First-principles data

A neutral Se vacancy in BaAu2SiSe4 [I222] (32-atom cell, from the pure elements) was studied in r2SCAN, where its formation enthalpy equals 1.5 eV.
A two-dimensional (2D) nanosheet of nickel gallium telluride (Ni₃GaTe₂) [P6₃/mmc, no. 194] (thickness of 2 layers) was studied in HSE06+D3(BJ), where its computed band gap equals 0.0 eV.
Within optB88-vdW, a Na-for-Ti substitution in gamma-TiAl (1 out of 16) (remark: doubtful: it includes the strain energy of another functional's geometry) is found to have an energy of substitution of 2.0 eV.
A neutral O interstitial in yttrium zinc manganese oxide (Y₂ZnMnO₆) [C2/m, no. 12] (40-site supercell) was studied in LDA, where its total spin magnetic moment of the cell equals 14 μB and its maximum spin magnetic moment on a single atom equals 2.861 μB.
Within HSE06, a neutral Al monovacancy (site 3 of 3) in Ga₃Al₄BN₈ [Cm, no. 8] (32-atom cell, μi = μi(pure element)) (remark: doubtful: the cell, or its vacuum, may be too small for this result) is found to have a formation enthalpy of 8.0 eV.
Within LDA, a P-for-Si substitution (site 4 of 10) in SnGe₂Si₅ [P3m1, no. 156] (1 out of 30) (remark: doubtful: it includes the strain energy of another functional's geometry) is found to have an energy of substitution of 0.3 eV.
Within TASK, the (100) facet of strontium gold phosphide (SrAuP) [I4̄m2, no. 119] (4.3-Å-thick slab) is found to have an ionization potential of 1.6 eV.
Within revM11, a Hf-for-Ta substitution in vanadium tantalum oxide (VTaO₄) [I4₁md, no. 109] (1 out of 6) (remark: doubtful: the run may have ended in a false, metastable or unconverged electronic or spin state) is found to have a computed largest spacing between adjacent energy levels near the Fermi level of 0.999 eV and a computed energy separation between the highest filled and lowest empty states of 0.000 eV.
Within HSE06, the (112̄0) facet of Ni₂AuSn₂ intermetallic [P3m1, no. 156] (6.4-Å-thick slab) (remark: doubtful) is found to have a D(E) averaged from about 0.2 eV below to about 0.2 eV above EF of 0.422 states/eV per atom.
A Ge-for-Ga substitution in Ti₃Pt₂Ga intermetallic [P4/mmm, no. 123] (1 out of 4) was studied in r²SCAN+rVV10+SOC (remark: doubtful: it includes the strain energy of another functional's geometry), where its energy of substitution equals 0.0 eV.
Within r²SCAN+D3(BJ), a Cd-for-In substitution (site 1 of 2) in In₂Ga₂SeTe₃ [P3m1, no. 156] (1 out of 8) is found to have a lattice constant a of 4.121 Å, a unit-cell parameter c of 17.04 Å, a mean dopant–neighbour distance over the 4 closest atoms of 2.734 Å and a ΔV_atom/V_atom of -1.245 %.
Within rVV10, a sheet of MoTlOCl4 [C2] (1 layer) is found to have an E_form of -1.3 eV/atom.